{"compound": "Au4SnSiBi4", "space_group": "Pm", "system": "+1.5% biaxial strain in the (001) plane, other dimensions held", "method": "PBEsol", "calculated electronic band gap [eV]": 0.00}
{"compound": "NaSSbSe", "space_group": "R3m", "method": "r2SCAN", "cell volume per atom [Å³/atom]": 24.6}
{"compound": "Ge4Ni2TiZr", "space_group": "P4mm", "system": "pressurized to 10 GPa", "method": "r2SCAN", "N(E) within ~0.2 eV of EF [states/eV per atom]": 0.632}
{"compound": "InPd3", "space_group": "Immm", "method": "r²SCAN-L", "N(E) within ~0.4 eV of EF [states/eV per atom]": 0.528}
{"compound": "ILaO4P2", "space_group": "P4/mmm", "method": "r²SCAN+D3(BJ)-ATM", "N(E) within ~0.2 eV of EF [states/eV per atom]": 0.245}
{"compound": "AgBr5Pb2", "space_group": "C2/c", "system": "pressurized to 2 GPa", "method": "r2SCAN", "maximum first-shell bond length around lead [Å]": 3.401, "ΔV/V [%]": -5.497}
{"compound": "MgN2Ti", "space_group": "R-3m", "system": "(0001)-plane biaxial strain: +1%", "method": "revM06", "calculated Eg^dir [eV]": 4.366}
{"compound": "RbKS5", "space_group": "Cm", "system": "at 1.5 GPa", "method": "LDA", "cell volume per atom [Å³/atom]": 24.2}